At the HSE level, Cu4Y3LaS4Te4 (space group P1) shows an average nearest-neighbor distance around La (CN = 4) of 2.924 Å.